DFT results

formula	space group	system	functional	remark	result
Pd3ScB	Pm-3m, No. 221	on the lattice of LaPd3B	PBEsol	-	average nearest-neighbor distance 2.354 Å; ⟨d⟩ from the Sc site to its 12 NNs 3.074 Å
SmAgPb	P63mc	+0.75% shear strain between [1-100] and [0001]	PBEsol	-	average nearest-neighbor distance 2.978 Å; distance from lead to the closest atom in its first coordination shell 2.856 Å; maximum first-shell Pb–neighbour separation r_max 3.486 Å
Mo2Ti2CN	Imm2, No. 44	-4.5% biaxial strain in the (100) plane, other dimensions held	r2SCAN	-	average nearest-neighbor distance 2.025 Å; distance from titanium to the closest atom in its first coordination shell 2.001 Å; maximum first-shell Ti–neighbour separation r_max 2.089 Å
WSi8	I4/mmm, No. 139	on the lattice of WAl8	r2SCAN	-	average nearest-neighbor distance 2.722 Å; ⟨d⟩ from the Si site to its 12 NNs 2.818 Å
Al5NiPt2Co2	Amm2, No. 38	+2.4% uniaxial strain along [010], other dimensions held	PBEsol	-	average nearest-neighbor distance 2.484 Å; distance from platinum to the closest atom in its first coordination shell 2.586 Å; maximum first-shell Pt–neighbour separation r_max 3.056 Å
ordered W0.75Mo0.25SeTe	Pm, No. 6	+3% biaxial strain in the (001) plane, other dimensions held	r2SCAN+D3(BJ)	-	average nearest-neighbor distance 2.642 Å; distance from tungsten to the closest atom in its first coordination shell 2.515 Å; maximum first-shell W–neighbour separation r_max 2.976 Å
tellurium dioxide	C2/c, No. 15	+1.5% shear strain between [100] and [010]	HSE06+D3	-	average nearest-neighbor distance 1.905 Å; distance from oxygen to the closest atom in its first coordination shell 1.904 Å; maximum first-shell O–neighbour separation r_max 2.076 Å
PbMgAsO4F	C2/c	on the lattice of CaMgAsO4F	HSE06	-	average nearest-neighbor distance 1.824 Å; ⟨d⟩ from the Pb site to its 7 NNs 2.541 Å
TiVGe4	F222	+2.4% biaxial strain in the (001) plane, other dimensions held	r2SCAN	-	average nearest-neighbor distance 2.607 Å; distance from titanium to the closest atom in its first coordination shell 2.605 Å; maximum first-shell Ti–neighbour separation r_max 2.909 Å
Cu5Ge	R32	+1.5% uniaxial strain along [11-20], other dimensions held	r2SCAN	-	average nearest-neighbor distance 2.567 Å; distance from copper to the closest atom in its first coordination shell 2.565 Å; maximum first-shell Cu–neighbour separation r_max 2.607 Å
antiperovskite InSc3N	-	+2.4% biaxial strain in the (111) plane, other dimensions held	r2SCAN	-	average nearest-neighbor distance 2.450 Å; distance from scandium to the closest atom in its first coordination shell 2.267 Å; maximum first-shell Sc–neighbour separation r_max 2.267 Å
Pt2TiSSe5	P3m1, No. 156	+3% biaxial strain in the (0001) plane, other dimensions held	r2SCAN+D3(BJ)	-	average nearest-neighbor distance 2.530 Å; distance from platinum to the closest atom in its first coordination shell 2.454 Å; maximum first-shell Pt–neighbour separation r_max 2.522 Å
Ga2Mo2C	P6_3/mmc, No. 194	+1.6% uniaxial strain along [0001], other dimensions held	r2SCAN	-	average nearest-neighbor distance 2.275 Å; distance from carbon to the closest atom in its first coordination shell 2.122 Å; maximum first-shell C–neighbour separation r_max 2.122 Å
cubic VSrO3	-	+4.5% shear strain between [110] and [001]	r2SCAN	-	average nearest-neighbor distance 2.071 Å; distance from strontium to the closest atom in its first coordination shell 2.673 Å; maximum first-shell Sr–neighbour separation r_max 2.759 Å
CrRuSb2	Pmc2_1, No. 26	spins up-down-up-down	PBEsol	-	average nearest-neighbor distance 2.603 Å
Na2ZnMnCl6	R3	on the lattice of Na2CdMnCl6	PBEsol	-	average nearest-neighbor distance 2.530 Å; ⟨d⟩ from the Zn site to its 6 NNs 2.516 Å
Mg5Hg2S4Se3	R3m, No. 160	+4.5% biaxial strain in the (11-20) plane, other dimensions held	HSE06	-	average nearest-neighbor distance 2.587 Å; distance from sulfur to the closest atom in its first coordination shell 2.531 Å; maximum first-shell S–neighbour separation r_max 2.651 Å
GeHfO3	P4mm, No. 99	-	HSE06	doubtful: two programs disagree under PBEsol	average nearest-neighbor distance 2.046 Å; lattice parameter along the a axis 4.013 Å; ⟨d⟩ from the Hf site to its 5 NNs 2.026 Å
ordered NbVRuAl0.75Ga0.25	P-43m, No. 215	on the lattice of Nb4Mn4Ru4Al3Ga	r2SCAN	-	average nearest-neighbor distance 2.629 Å; ⟨d⟩ from the V site to its 8 NNs 2.634 Å
alpha-lead dioxide	-	+1.6% uniaxial strain along [001], other dimensions held	r2SCAN	-	average nearest-neighbor distance 2.150 Å; distance from oxygen to the closest atom in its first coordination shell 2.150 Å; maximum first-shell O–neighbour separation r_max 2.238 Å
Ni7Sn	P-6m2	on the lattice of Ni7Ge	PBEsol	-	average nearest-neighbor distance 2.417 Å; ⟨d⟩ from the Sn site to its 12 NNs 2.491 Å
Al5FeHf	P4/mmm, No. 123	-3.6% biaxial strain in the (110) plane, other dimensions held	r2SCAN	-	average nearest-neighbor distance 2.481 Å; distance from aluminum to the closest atom in its first coordination shell 2.360 Å; maximum first-shell Al–neighbour separation r_max 2.886 Å
Ta2WVSe8	P3m1	on the lattice of Ta2WVS8	r2SCAN+rVV10	-	average nearest-neighbor distance 2.516 Å; ⟨d⟩ from the Se site to its 3 NNs 2.516 Å
Mn2TiTe6	C2/m, No. 12	+4.5% shear strain between [010] and [001]	rev-vdW-DF2	-	average nearest-neighbor distance 2.655 Å; distance from tellurium to the closest atom in its first coordination shell 2.641 Å; maximum first-shell Te–neighbour separation r_max 2.775 Å
NbCa2N3	C2/c, No. 15	-3% biaxial strain in the (010) plane, other dimensions held	r2SCAN	-	average nearest-neighbor distance 2.050 Å; distance from niobium to the closest atom in its first coordination shell 1.861 Å; maximum first-shell Nb–neighbour separation r_max 2.006 Å
aluminum diboride	P6/mmm, No. 191	+3% uniaxial strain along [11-20], other dimensions held	r2SCAN	-	average nearest-neighbor distance 1.947 Å; distance from aluminum to the closest atom in its first coordination shell 2.377 Å; maximum first-shell Al–neighbour separation r_max 2.408 Å
NiFe2	P-3m1, No. 164	-3% biaxial strain in the (11-20) plane, other dimensions held	PBEsol	-	average nearest-neighbor distance 2.321 Å; distance from iron to the closest atom in its first coordination shell 2.310 Å; maximum first-shell Fe–neighbour separation r_max 2.426 Å
γ-TiAl	P4/mmm	+1.5% shear strain between [110] and [001]	r2SCAN	-	average nearest-neighbor distance 2.812 Å; distance from titanium to the closest atom in its first coordination shell 2.812 Å; maximum first-shell Ti–neighbour separation r_max 2.863 Å
ordered SnS0.5Se0.25Te0.25	R3m, No. 160	on the lattice of Pb4S2SeTe	r2SCAN	-	average nearest-neighbor distance 2.899 Å; ⟨d⟩ from the Sn site to its 6 NNs 3.096 Å
Ru5Nb3Ti2	P4/mmm, No. 123	+4.5% shear strain between [001] and [110]	r2SCAN	-	average nearest-neighbor distance 2.629 Å; distance from ruthenium to the closest atom in its first coordination shell 2.598 Å; maximum first-shell Ru–neighbour separation r_max 3.333 Å
InYb3C	Pm-3m, No. 221	-1.5% uniaxial strain along [111], other dimensions held	r2SCAN	-	average nearest-neighbor distance 2.678 Å; distance from ytterbium to the closest atom in its first coordination shell 2.476 Å; maximum first-shell Yb–neighbour separation r_max 2.476 Å
RuNb5	P4/mmm, No. 123	+2% biaxial strain in the (001) plane, other dimensions held	r2SCAN	-	average nearest-neighbor distance 2.841 Å; distance from ruthenium to the closest atom in its first coordination shell 2.815 Å; maximum first-shell Ru–neighbour separation r_max 2.815 Å